DFT results

## CHF3 adsorbed on bare W(110), coverage 0.88 per nm², intact
r2SCAN+rVV10 results
remark: this method missed its lab check
adsorption energy (negative if bound): -0.26 eV

## gaseous NbF5(C2H4), name: (ethylene)pentafluoroniobium
r2SCAN-D4//ωB97X-D3(BJ) results
remark: not checked against measurements
vertical ionization energy: 11.41 eV
vertical electron affinity: 0.92 eV
adiabatic electron affinity: 2.03 eV
anion vertical detachment energy: 2.78 eV

## calcium–arsenic neutral-atom pair in isolation, lowest-lying state found, measured from the free-atom dissociation limit
scalar-relativistic Hartree-Fock results
remark: not checked against measurements
interaction energy (1.8 Å apart): 7.096 eV
interaction energy (2 Å apart): 3.785 eV
interaction energy (2.2 Å apart): 1.830 eV
interaction energy (2.4 Å apart): 0.464 eV

## GaMe3 adsorbed on fluorinated monoclinic HfO2(001), with 7.6 bridging F per nm², molecularly adsorbed at 0.95 per nm²
r2SCAN+rVV10 results
remark: one of several forms of this termination; the surface is metastable, as it has a lower form
net Bader charge on the adsorbate: 0.08 e
vacuum level shift on adsorption: -0.10 eV

## the reaction SiHCH3* → CH3* + SiH* on Si-terminated CoSi2(111)
r2SCAN+rVV10//rev-vdW-DF2 results
remark: not checked against measurements
reaction energy (each species adsorbed separately): -0.15 eV

## pristine, atomically flat bcc Mo(100), p(1×1) cell
r2SCAN results
remark: the bare face reconstructs in a wider cell
relaxation of the top interlayer spacing (negative if it contracts): -13.0 %

## anatase cell of 8 TiO2 units with 1 of its oxygen atoms replaced by sulfur, stress-free, space group P1, the ideal anatase cell's axes a ≤ b
r2SCAN+rVV10 results
remark: this method missed its lab check; functionals give different space groups; the cell is polar, so this may be a frozen ferroelectric's response
soft-mode frequency along a: 156 cm-1
soft-mode frequency along b: 60 cm-1
soft-mode frequency along c: 125 cm-1
soft-mode share of the ionic permittivity along a: 0.11
soft-mode share of the ionic permittivity along b: 0.20
soft-mode share of the ionic permittivity along c: 0.10

## gas-phase dissociative ionization e⁻ + GeMe3(OPh) → GeMe2(OPh)⁺ + CH3 + 2 e⁻
B2GP-PLYP-D3(BJ)//ωB97X-D3(BJ) results
remark: not checked against measurements
thermochemical threshold energy at 0 K: 9.73 eV

## gaseous SnOF2⁺, doublet, cation of: difluorooxotin
ωB97X-D3(BJ) results
Sn-O distance: 1.924 Å
Sn-F distance (center to ligand): 1.843 Å
F-Sn-F angle: 116 degrees
F-Sn-O angle: 122 degrees

## bond scission of adsorbed NHN that gives N2* and H* on nickel (111)
rev-vdW-DF2 results
remark: not checked against measurements
reaction energy (each species adsorbed separately): -1.10 eV

## CH3CCHC adsorbed on Si-terminated HfSi(210) (axes b < c < a)
optB88-vdW//rev-vdW-DF2 results
remark: the same calculation in rev-vdW-DF2 missed its lab check
formation energy (against CH4(g) and H2(g)): 3.64 eV

## Cl_O in amorphous In-Ga-Zn-O (In:Ga:Zn = 10:1:1), first shell of the O site before the defect is introduced: Ga at 1.86 Å, In at 2.18, 2.24 and 2.28 Å
DD-PBE0 results
remark: a learned potential made the glass; not checked against measurements; one site in one model; the ion has left its site, so it's more like an interstitial near a neutral vacancy; includes a lasting rearrangement of the glass
transition level below conduction band (+1/-1): -0.21 eV